Computed values

| compound | symmetry | method | result |
|---|---|---|---|
| francisite-type BiCu₃O₂(SeO₃)₂Br | - | r2SCAN+U+rVV10 | net magnetic moment μ 0.20 μB/atom |
| MnIn₂Cl₂F₂ | C2/m, No. 12 | r2SCAN+U+rVV10 | effective mass of electrons 0.46 m_0 |
| Y₆SnTe₃S₂ | C2/m, No. 12 | r2SCAN+rVV10 | ε_1 at 633 nm 2.8; ε_2 at 633 nm 8.2 |
| PdPtCu₄ | F4̄3m, No. 216 | r2SCAN meta-GGA | cell volume per atom 12.6 Å³/atom |